{"formula": "adlayer of 1,5-cyclooctadiene on the Ru(0001) surface", "case": "1.59 nm² cell, cod: 1,5-cyclooctadiene", "xc": "rev-vdW-DF2", "remark": "a forced packing, past saturation", "Φ at 3.8 adsorbates per nm² [eV]": 3.76, "mean net charge per adsorbate from Bader analysis, coverage 3.8 per nm² [e]": -0.35, "Φ at 4.4 adsorbates per nm² [eV]": 3.67, "mean net charge per adsorbate from Bader analysis, coverage 4.4 per nm² [e]": -0.36}
{"formula": "HgIn", "sg": "R3̄m, #166", "case": "r2SCAN structure", "xc": "r2SCAN + SOC + Boltzmann transport with a constant mean free path", "remark": "not checked against measurements", "transverse orbital magnetoresistance Δρ/ρ at Bλ = 100 T nm (averaged over three axes) [%]": 0.94, "transverse orbital magnetoresistance Δρ/ρ at Bλ = 1000 T nm (averaged over three axes) [%]": 27, "orbital Δρ_∥/ρ_0 averaged over three axes at Bℓ = 100 T·nm [%]": 0.54, "orbital Δρ_∥/ρ_0 averaged over three axes at Bℓ = 1000 T·nm [%]": 20}
{"formula": "amorphous In-Ga-Zn oxide (In:Ga:Zn = 1:3:2)", "case": "Zn atom (neighbours O at 1.90, 1.91, 2.05 and 2.11 Å; nearest metal Ga at 2.69 Å; 1.44 Å from the defect) at an O vacancy (charge +1; the missing O was bonded to 2 Ga and 2 Zn; nearest metals Zn at 1.4 Å, Ga at 1.8 Å, Zn at 2.3 Å, Ga at 2.3 Å and Ga at 3.4 Å)", "xc": "DFT-r2SCAN", "remark": "not checked against measurements; a learned potential made the glass; the isotropic part lacks core polarization; this form is never the stable one in HSE06", "isotropic part of the ⁶⁷Zn hyperfine interaction [MHz]": 51.6, "smallest-magnitude principal value of the ⁶⁷Zn hyperfine tensor [MHz]": 41.4, "principal ⁶⁷Zn hyperfine coupling constant of intermediate magnitude [MHz]": 46.0, "⁶⁷Zn hyperfine coupling A_zz (largest-magnitude principal value) [MHz]": 67.5}
{"formula": "Ni(Me-amd)2 adsorbed on Ni/Si-terminated NiSi(111) precovered with 2.6 Si per nm²", "case": "1.54 nm² cell, Me-amd: N,N'-dimethylacetamidinate", "xc": "optB88-vdW//rev-vdW-DF2", "remark": "the same calculation in rev-vdW-DF2 missed its lab check on clean surfaces; the surface itself rearranges", "chemisorption or physisorption energy (negative if bound) [eV]": -3.75, "coverage-induced change in adsorption energy from the clean surface (positive if weaker) [eV]": 1.21}